DFT results

Task: estimate the RPBE + transition-state theory with a kT/h prefactor result for an O vacancy near the interface of orthorhombic HfO2(100) on amorphous SiO2 (1.8 Å into the orthorhombic HfO2 from interface 1, total charge 0, reaction: the O vacancy + H2 → 2 H on its cations) (remark: one path at one site in one model; an end point may not be fully relaxed; more than one step, with one saddle converged; not checked against measurements).
Answer: log10 k_f (k_f in s⁻¹, ZPE-corrected) at 125 °C 6.0 and log10 k_f (k_f in s⁻¹, ZPE-corrected) at 400 °C 9.1

Task: estimate the transition-state theory on r2SCAN+rVV10 result for a single Au adatom on Cu(110) under 3% of biaxial tension (remark: not checked against measurements).
Answer: adatom hop rate per path along the easy diffusion direction at 25 °C 610000 s⁻¹, adatom hop rate per path along the easy diffusion direction at 100 °C 1.2e+07 s⁻¹, adatom hop rate per path along the easy diffusion direction at 250 °C 3.3e+08 s⁻¹ and adatom hop rate per path along the easy diffusion direction at 400 °C 2.1e+09 s⁻¹